Calculated properties

atomic O adsorbed on Pt(111), with a quarter layer of O in fcc hollows (2×2), coverage of 0.94 × 10¹⁴ cm⁻² by RPBE => shortest interfacial O-Pt bond, adsorbate O to substrate Pt 2.03 Å